Calculated properties

| formula | case | functional | remark | result |
|---|---|---|---|---|
| amorphous SiO₂ slab bearing 4.1 OH per square nanometer of surface | band of the O-H stretch of weakly hydrogen-bonded OH bonded to Si (2 modes per cell) at the reacting site before the step O-H* + O-MoOCl3* → (O)2MoOCl2* + HCl (earlier: MoOCl4 binds at O-H and loses Cl as HCl), cell covering 1.5 square nanometres | r2SCAN+rVV10 | such values missed their lab check in r2SCAN+rVV10; one small patch, and a learned potential made the glass | intensity-weighted ⟨ν̃_harm⟩ 3740 cm⁻¹; harmonic wavenumber with deuterium substituted for hydrogen 2723 cm⁻¹ |
| 2H-MoS₂ | Re substitutional on Mo paired with the H interstitial (Re_Mo–Hᵢ), 2H polytype, at the measured lattice, charge 0, Cs symmetry, local vibrational mode: the 2nd highest of 3, a bend or wag of H across its bond to S | DFT (PBEsol) | - | harm. freq. 779 cm⁻¹ |
| hydroxylated α-Al₂O₃(0001) surface with 15.3 bridging OH groups per nm² | band of the rock of CH2 bonded to C and Zn (one mode per cell) at the reacting site after the step O-SiMe3* + ZnEt2 → O-ZnEt* + SiMe3Et (earlier: SiMe3(NMe2) binds at O-H and loses NMe2 as HNMe2), cell covering 1.4 square nanometres | DFT (PBEsol) | such values missed their lab check in r2SCAN+rVV10; another conformer than in r2SCAN+rVV10; the product may have lower forms | harm. freq. 615 cm⁻¹ |
| Si₀.₅Ge₀.₅(100) dimer row with OH on Si and H on Ge in every dimer, alternating side to side | band of the bend of GeH bonded to Ge and two Si (2 modes per cell) at the reacting site before the step O-H* + MoO2Cl2 → O-MoO2Cl* + HCl, cell covering 1.2 square nanometres | DFT (PBEsol) | one random arrangement of the alloy | intensity-weighted ⟨ν̃_harm⟩ 535 cm⁻¹ |